First-principles data

Calculations on a (10-11) slab of lithium zirconium nitride (Li2ZrN2) in P-3m1, No. 164 (t_film = 10.0 Å) with revPBE yield an ionization potential of 3.35 eV.

With PBE+D3, we obtain for a neutral S vacancy defect in a sheet of ordered AlSe0.5S0.5 (36-atom host supercell) an ionization potential of 5.58 eV.

Calculations on a (11-20) slab of KGdOSe in R3m, No. 160 (t_film = 3.8 Å) with PBE yield an ionization potential of 4.69 eV.

Calculations on a (010) slab of In2Te2S in Cm, No. 8 (t_film = 4.3 Å) with r²SCAN+SOC yield an ionization potential of 5.61 eV.

Calculations on a (100) slab of lanthanum silver oxysulfide (LaAgOS) in P4/nmm, No. 129 (t_film = 12.3 Å) with PBE+D3(BJ) yield an ionization potential of 4.03 eV.

With PBE, we obtain for a (11-20) slab of 2H-LiNbS2 in P63/mmc, No. 194 (t_film = 8.3 Å) an ionization potential of 4.05 eV.

With revPBE+D3, we obtain for a (11-20) slab of Cd2PCl in R3m, No. 160 (t_film = 6.5 Å) an ionization potential of 5.05 eV.

With PBEsol, we obtain for a (11-20) slab of TiSiC2 in P63mc, No. 186 (t_film = 8.0 Å) an ionization potential of 4.38 eV.

With HSE06, we obtain for a (0001) slab of beta-germanium(IV) nitride in P63/m, No. 176 (t_film = 4.7 Å) an ionization potential of 6.82 eV.

With HSE06@PBE, we obtain for a (10-10) slab of aluminum nitride (AlN) (t_film = 10.8 Å) an ionization potential of 6.54 eV. In the lab, AlN (P63mc) shows an ionisation energy of 9.5 eV (air-exposed epitaxial film, unchanged after sputter and anneal, synchrotron ARUPS).

With HSE06, we obtain for a (100) slab of silicon dioxide (SiO2) in Pna21, No. 33 (t_film = 10.2 Å) an ionization potential of 8.00 eV. Experiment gives SiO2 (amorphous) an ionisation energy of 9.4 eV.

Calculations on a sheet of Sb2SeTe2 in R3m (2 layers) with RPBE+D3(BJ) (remark: doubtful) yield an ionization potential of 4.38 eV.

With PBE, we obtain for a nanosheet of HfZrTiSnS8 an ionization potential of 6.40 eV.

With PBE, we obtain for a thin (001)-oriented layer of germania (GeO2) (~11 Å thick, outermost O replaced by S) an ionization potential of 6.94 eV.

Calculations on a (010) slab of α-lead(II) fluoride (t_film = 5.8 Å) with LAK yield an ionization potential of 6.39 eV.

With rSCAN, we obtain for a (11-20) slab of Al2NP in R3m, No. 160 (t_film = 3.5 Å) an ionization potential of 6.19 eV.